Os on Ga's site in InGaZnO4 (space group P2/m) (with its cations ordered, net spin 2 μB at charge +3 and 1 μB at charge +2) was studied in DFT-HSE06 (remark: such values missed their lab check), where its lattice relaxation energy in charge state +3, starting from the relaxed structure of charge state +2 equals 0.94 eV, its mean number of phonons emitted (Huang–Rhys factor) on relaxing in charge state +3 from the charge +2 geometry equals 26, its effective phonon frequency ħΩ for charge state +3 in the +3/+2 configuration coordinate diagram equals 31 meV, its lattice relaxation energy in charge state +2, starting from the relaxed structure of charge state +3 equals 0.94 eV, its mean number of phonons emitted (Huang–Rhys factor) on relaxing in charge state +2 from the charge +3 geometry equals 26 and its effective phonon frequency ħΩ for charge state +2 in the +3/+2 configuration coordinate diagram equals 31 meV.
gaseous Nb(CH3)Cl4 was studied in ωB97X-D3(BJ), where its dipole moment equals 1.37 D.
V_O with added F near the a-Al₂O₃/a-In₃GaZn₂O₈ interface (5.2 Å into the amorphous Al2O3 from interface 1) was studied in HISS (remark: one site in one model; not checked against measurements), where its fluorine binding energy (positive when bound, relative to the free atom) for a charge-conserving reaction at q = +1 equals 7.43 eV.
The Mg knock-on in magnesium monoxide (MgO) (space group Fm-3m) (bonded to 6 O, 184-atom cell at 0 K, kicked along [-1 -0.15 0.14], 12° from pointing at a bonded neighbour, on a line that passes 0.4 Å from the O atom 2.0 Å ahead, one trajectory after a recoil of 81 eV) was studied in r2SCAN molecular dynamics, where its residual Mg vacancy count equals 1, its residual O vacancy count equals 0.00, its number of surviving interstitials, off-site atoms and antisites equals 1, its N_repl (same-species replacements) equals 1 and its final PKA displacement equals 4.4 angstrom.
La on Li's site in ferroelectric LiNbO3 (space group R3c) was studied in r2SCAN with HSE06 band edges (remark: the carriers may be the host's own; a charge may not be stable), where its zero-phonon energy for electron capture at a centre of charge +3 equals 4.30 eV, its lattice relaxation energy for electron capture by the +3 charge state equals 1.05 eV, its average phonon energy for electron capture in charge state +3 equals 62 meV, its HR factor S, lower limit (e⁻ capture, charge state +3) equals 16.9, its classical barrier for electron capture by multiphonon emission at a center of charge +3 equals 2.51 eV and its emission FWHM at 300 K for electron capture in charge state +3 equals 0.66 eV.
SiHI2 adsorbed on Ru/Si-terminated CsCl-type RuSi(110) was studied in optB88-vdW//rev-vdW-DF2 (remark: the same calculation in rev-vdW-DF2 missed its lab check), where its formation energy E_f with respect to gaseous HI, SiH₄ and H₂ equals -3.44 eV.
a shorted capacitor of polar (Pca21) Hf0.5Zr0.5O2 (001) between Ni(001) electrodes (8 cation planes thick, ordered alloy, fcc Ni strained to fit the film, abrupt single-domain model, polarization counted from cubic fluorite) was studied in LDA on r2SCAN+rVV10 geometries (remark: the same calculation in r2SCAN+rVV10 missed its lab check; includes any change in the interface's bonding), where its n-type Schottky barrier for P away from the electrode relative to P toward it equals -0.15 eV.
C(Si) in dizirconium silicide (Zr₂Si) (space group I4/mcm) was studied in PBEsol + defect scattering theory (remark: not checked against measurements), where its Tr(Δρ0)/(3c) (c → 0) equals 5.62 μΩ cm per at.%.
Within ωB97M-V/C-PCM//B3LYP-D4, the aqueous cleavage of the Si-O bond of SiH3-OSiH3 (a cluster model of hydrogen silsesquioxane) by H3PO4 (3 further explicit waters, etchant at 1 mol/L, direct path with no adduct) (remark: this method missed its lab check) is found to have a ΔGRC relative to isolated reactants (T = 25 °C) of 37.3 kJ/mol, a Gibbs energy at 25 °C of the activated complex (forming Si···O, breaking Si···O, transfer of 3 H) minus that of the isolated reactants of 68.7 kJ/mol and a ΔGPC relative to isolated reactants (T = 25 °C) of 23.6 kJ/mol.
An In(Si)-Fᵢ pair in diamond cubic elemental silicon (space group Fd-3m) (charge 0, C1 but nearly Cs symmetry, atom: the defect's F, with 1 Si and 1 In as neighbours) was studied in DFT-r2SCAN, where its ∠Si–F–In equals 151 degrees.
Within DFT-PBEsol, Al (space group Fm-3m) (in shear on (110) along [1-10], other stresses relaxed) is found to have a shear force per unit deformed area at 1.4% shear strain of 0.39 GPa, a shear force per unit deformed area at 3.5% shear strain of 0.98 GPa, a shear force per unit deformed area at 7% shear strain of 1.98 GPa, a shear force per unit deformed area at 10.5% shear strain of 2.93 GPa, a shear force per unit deformed area at 14% shear strain of 3.84 GPa and a shear force per unit deformed area at 17.5% shear strain of 4.81 GPa.
Within r2SCAN+rVV10, W(CO)₆ on hydroxylated α-Al₂O₃(0001) with 15.3 bridging OH per nm² (coverage 0.73 per nm², intact) is found to have a surface deformation energy of 0.01 eV, a ΔE_def of the adsorbate of 0.01 eV, an interaction energy of adsorbate and substrate frozen in their adsorbed geometries of -0.48 eV and a non-local van der Waals contribution to the adsorption energy of -0.31 eV.
The reaction HCl(g) → HCl(surface, split or whole) on hydroxylated monoclinic HfO₂ (001) surface with 7.6 bridging OH/nm², after uptake of 5.7 HCl/nm² (1.05 nm² cell) was studied in r2SCAN+rVV10 (remark: not checked against measurements; a rebuilt layer, which a real surface needn't reach), where its cumulative average reaction energy up to this coverage, starting from zero equals -1.21 eV and its average reaction energy from 3.8 per nm² to this coverage equals -0.45 eV.
Within PBEsol ΔSCF on HSE06 geometries, a Si atom (bonded to 4 O at 1.59 to 1.63 Å; 1.6 Å into the amorphous SiO2 from the interface) in a stack of SiO₂/Si(001) interface (remark: atoms' shifts narrowly missed their lab check; one small model of the interface; the frozen core made Si's shifts 12% too large in test molecules; includes this model's interface dipole) is found to have a Si 2p core-level shift with respect to the mean binding energy in the silicon interior of 3.41 eV, a Si 2p XPS shift (initial-state part, referenced to the average peak position inside the Si) of 1.36 eV and a final-state screening component of the Si 2p XPS shift from the mean line in the bulk-like region of the Si of 2.05 eV.
Within PW6B95-D3(BJ)//ωB97X-D3(BJ), the gas-phase protolysis AlCl3 + HN(CH3)2 → Al(N(CH3)2)Cl2 + HCl is found to have an enthalpy of reaction at 298 K of 51.6 kJ/mol.
SiHBr₂ adsorbate on the silicon-terminated (111) face of TiSi₂ in the C54 structure was studied in rev-vdW-DF2, where its d(Si_ads–Ti_surf), shortest equals 2.59 angstrom, its nearest-neighbour distance from adsorbate Si to surface Si equals 2.85 angstrom, its longest Br-Si bond length in the adsorbate equals 2.37 angstrom and its r(Si–H) within the adsorbate equals 1.50 angstrom.